Computed values

formula & space group & system & functional & result & expt. \\
\hline
cubic CaAuBi & F-43m & - & r²SCAN+rVV10 & net magnetic moment 0.00 μB/atom & - \\
rhombohedral Li3ZnSi & R3m & - & r²SCAN & net magnetic moment 0.00 μB/atom & - \\
hexagonal TaReP2 & P-6m2 & - & r²SCAN & computed band gap 0.00 eV & - \\
tetragonal LiBO2 & - & gap: HSE06, wavelength: 589, thickness: 500 & r²SCAN with independent particles and HSE06's gap, at long wavelengths & long-wave refractive index by independent particles 1.65; long-wave birefringence by independent particles 0.009 & - \\
tetragonal KSrTaO4 & I4mm & - & DD-r²SCANH with spin-orbit coupling & computed band gap 4.66 eV & - \\
rhombohedral FeInO3 & R3m & - & r²SCAN & net magnetic moment 0.00 μB/atom & - \\
trigonal LaZnPO & P3m1 & - & GW (G₀W₀@r²SCAN) & computed band gap 2.29 eV & LaZnPO (phase not stated): optical gap = 1.7 eV (direct allowed; weak absorption tail below 3 eV, assigned with bulk data and calculations, optical absorption) \\
monoclinic NaAuAs2I8 & C2 & - & r²SCAN & density 4.79 g/cm³; energy above competing phases 37 meV/atom; cohesive energy 2.06 eV/atom & - \\
SbO2F & Cc & - & r²SCAN+D4 & volume 12.4 Å³/atom & - \\
monoclinic AsIO2F4 & C2 & - & r²SCAN+D4 & net magnetic moment 0.00 μB/atom & - \\
trigonal Y2In4O9 & P-3c1 & - & r²SCAN & density 6.49 g/cm³; cohesive energy 5.37 eV/atom & - \\
monoclinic Li2MgBr4 & Pc & - & r²SCAN & static dielectric constant 4.5 & - \\